Simulation summary

1. SrMo2O4(AsO4)2 (No. 14): a fit to the RPA's screening (on r2SCAN's bands) inverse range of the screening 1.36 Å⁻¹